Computed values

At the DFT-LDA level, KAlSnPbO6 (R3) shows a volume of 12.4 Å³/atom.